reaction Al(Cp)* → Al* + (Cp)* on Al/Cu-terminated η2-CuAl(001) (axes b < c < a) by harmonic transition-state theory on RPBE//rev-vdW-DF2 (remark: only an estimate, as no saddle converged) => log10 of the forward rate constant in s⁻¹ (200 °C) 7.4, log10 of the forward rate constant in s⁻¹ (300 °C) 8.1, log10 of the forward rate constant in s⁻¹ (400 °C) 8.6, log10 of the backward rate constant in s⁻¹ (300 °C, per site at unit coverages) 8.7, log10 of the reaction probability per collision from the gas (300 °C) -0.9
aqueous PAA/HF oxidation of the Si-H bond, with Si(SiH3)2F-H as a cluster model of silicon, 3 further explicit waters, etchant at 1 mol/L, its parts already together, multistep oxidation by ωB97M-V/C-PCM//B3LYP-D4 (remark: this method missed its lab check; the change with temperature is unreliable) => log10 of the Eyring rate per bond in s⁻¹ (80 °C, 1 mol/L of preassociated etchant) -4.7
4H-SiC in P63mc, Sc on Si's site next to vanadium (V, which isn't a vacancy) on Si's site, 4H polytype, charge 0, on the Si site with 4 C at 1.88 to 1.89 Å and the Si site with 4 C at 1.89 to 1.90 Å, atom: C with 1 V at 1.83 Å, 2 Si at 1.87 Å and 1 Sc at 2.15 Å, 1.8 Å from the defect by HSE06 ΔSCF on r2SCAN geometries (remark: such values missed their lab check) => core-level C 1s binding-energy shift (relative to the same site in the perfect crystal) -0.38 eV, core-level C 1s binding-energy shift (relative to the mean over C's sites in the perfect crystal) -0.40 eV
amorphous Ga-Zn oxide (Ga:Zn = 2:1), O atom (neighbours Ga at 1.79 Å (which has 4 O), Ga at 1.82 Å (5 O); 3.53 Å from the defect) at an O vacancy with one H 3.0 Å away (charge -1; as H on metal; the missing O was bonded to 2 Ga and 2 Zn; the metals nearest to the vacant site are Ga at 1.1 Å, Ga at 1.7 Å, Zn at 2.5 Å, Ga at 3.2 Å and Zn at 3.4 Å) by HSE06 on r2SCAN geometries (remark: such values missed their lab check; a learned potential made the glass; metals trap two of the electrons; includes a lasting rearrangement of the glass) => quadrupole coupling C_Q of ¹⁷O -4.85 MHz, field-gradient asymmetry η 0.74
Cu in Fm-3m, randomly placed W atoms on Cu sites, 5.8 per 100 lattice sites by r2SCAN on PBEsol geometries => density of states at the Fermi level 0.38 states/(eV atom)
α-cristobalite SiO2(101) slab bearing 4.9 single silanols (≡Si-OH) per square nanometer of surface, band of the Si-O stretch of OH bonded to Si (the lower in wavenumber of 2 such; one mode per cell) at the reacting site after the step O-SiMe3* + ZrCp(NMe2)3 → O-Zr(C5H5)(NMe2)2* + SiMe3(NMe2) (earlier: SiMe3(NMe2) binds at O-H and loses NMe2 as HNMe2), 1.6 nm² cell by rev-vdW-DF2 (remark: not checked against measurements; the product may have lower forms) => infrared intensity (per cell, field normal to the surface) 26 km/mol
a-GaZnO (Ga:Zn = 5:1), Zn atom (bonded to 4 O; 3.82 Å from the defect) at an O vacancy holding two H (charge 0; as two H on metals; the missing O was bonded to 3 Ga; nearest metals Ga at 1.9 Å, Ga at 2.1 Å, Ga at 2.6 Å, Ga at 3.0 Å and Ga at 3.4 Å) by HSE06 on r2SCAN geometries (remark: such values missed their lab check; a learned potential made the glass) => quadrupole coupling C_Q of ⁶⁷Zn 39.3 MHz
otherwise clean (10-10)-oriented AlN surface, reaction Ga(CH3)2* + H* → GaCH3* + CH4(g) (elimination from an adsorbed fragment; the group's CH3 leaves with the other site's H) at two bonded surface atoms (Al-H and N-Ga(CH3)2), 1.23 nm² cell by transition-state theory on HSE06-D3(BJ)//r2SCAN+rVV10 (remark: not checked against measurements; the forward barrier counts from a state in which a bond has already changed; the surface rearranged as it relaxed) => log10 of the rate constant of crossing the barrier in s⁻¹ (from an intermediate, 1100 °C) 7.7, log10 of the rate constant of crossing the barrier in s⁻¹ (from an intermediate, 1350 °C) 8.7, log10 of the rate constant of crossing the barrier in s⁻¹ (from an intermediate, 1600 °C) 9.3